Task: estimate the r2SCAN+rVV10 result for the reaction MoCp2H2 → MoH(C5H5)2* + H* (MoCp2H2 = bis(cyclopentadienyl)dihydridomolybdenum) at a full inhibitor layer of butanethiol (bound by BuSH → C4H9S* + ½ H2; 6.1 per nm²) on bare W(110) surface (1.48 nm² surface unit cell) (remark: not checked against measurements; from a constrained structure, not a true saddle; other bonds change too; the inhibitors move aside, over an unknown barrier).
Answer: apparent activation energy relative to the separated reactants 6.84 eV, activation barrier from the adsorbed state 7.20 eV and increase in TS energy caused by the inhibitor, relative to the uninhibited surface, each at its best site 11.90 eV

Q: What does transition-state theory on optB88-vdW//r2SCAN+rVV10 give for the reaction Ru(acac)2(CO)2 → C12H13O6Ru* + H* (by C-H scission, with the H going to the surface's N; Ru(acac)2(CO)2 = bis(acetylacetonato)dicarbonylruthenium) at a full inhibitor layer of bis(dimethylamino)dimethylsilane (bound by SiMe2(NMe2)2 → SiC4H12N* + C2H6N*; 1.1 per nm²) on bare TiN(100) surface (lateral cell area 1.78 nm², under 10 Pa of gas) (remark: not checked against measurements; the product can fall back, so it assumes a further step that takes 1 s; with estimated vibrations)?
A: The log10 of the site-normalized net reaction rate in s⁻¹ at 150 °C, with competing channels neglected is -20.3, the log10 of the site-normalized net reaction rate in s⁻¹ at 250 °C, with competing channels neglected is -20.0 and the log10 of the site-normalized net reaction rate in s⁻¹ at 350 °C, with competing channels neglected is -19.8.